the aqueous conversion of [La(C5H7O2)(H2O)7]²⁺ (tricapped trigonal prismatic, singlet, ligand bound by 2 carbonyl O) to [La(C5H7O2)(H2O)5]²⁺ (capped octahedral, singlet, ligand bound by 2 carbonyl O), balanced by liquid water; ligand, in any protonation state: acetylacetonate / r²SCAN-D4/SMD//B3LYP-D4 with no outer waters (remark: not checked against measurements) / standard Gibbs free energy change at 25 °C: 13.4 kJ/mol
aqueous conversion of [Ce(OH)2(H2O)5]⁺ (distorted capped trigonal prismatic, doublet) to [Ce(OH)2(H2O)3]⁺ (square pyramidal, doublet), water in the balanced reaction taken as liquid / r²SCAN-D4/SMD//B3LYP-D4 with no outer waters (remark: not checked against measurements; Ce's f orbital was held fixed, which can move it by several kJ/mol) / standard Gibbs free energy change at 25 °C: 2.7 kJ/mol
aqueous conversion of [Co(OH)2(H2O)4]⁺ (octahedral, singlet) to [Co(OH)2(H2O)3]⁺ (trigonal bipyramidal, quintet), water in the balanced reaction taken as liquid / PBE0-D3(BJ)/SMD//B3LYP-D4 with no outer waters (remark: not checked against measurements) / standard Gibbs free energy change at 25 °C: -35.0 kJ/mol
aqueous conversion of [Sn(C6H4O2)(OH)2(H2O)2] (octahedral, singlet, ligand bound by 2 phenolic O) to [Sn(C6H4O2)(OH)2(H2O)] (trigonal bipyramidal, singlet, ligand bound by 2 phenolic O), balanced by liquid water; ligand, in any protonation state: catecholate / ωB97M-V/SMD//B3LYP-D4 with no outer waters (remark: not checked against measurements) / standard Gibbs free energy change at 25 °C: 18.0 kJ/mol